With r2SCAN+rVV10, we obtain for MoSb₂O₁₀Te₂ [C2/c] a bulk modulus of 36 GPa. With HSE, we obtain for In₇Te₁₀ [R32] a calculated band gap of 1.72 eV. Calculations on Ga₄La₂O₉ [Pbam] with r²SCAN yield a bulk modulus of 119 GPa. With r²SCAN, we obtain for PbZr₂C [P6₃/mmc] an elongation of the equilibrium shape of 1.09, a flatness of the equilibrium shape of 1, a share of the equilibrium shape on its main form of face of 40 %, a mean surface energy of the equilibrium shape of 1.58 J/m², a formation energy of a 5 nm particle of -0.561 eV per atom and a sphericity of the equilibrium shape of 0.94.